| compound | space group | case | method | remark | highest zone-center phonon frequency [cm-1] |
|---|---|---|---|---|---|
| Ga3AlP2Sb2 | Pmm2 | - | optPBE-vdW | without LO-TO splitting | 375 |
| InAl3P4 | Pmm2 | - | GFN1-xTB (tight binding) | without LO-TO splitting | 391 |
| V3Al | P4/mmm | (100)-plane biaxial strain: -0.8% | r2SCAN | without LO-TO splitting | 342 |
| Cs2YbCl4 | I4/mmm | - | HSE06 | without LO-TO splitting | 228 |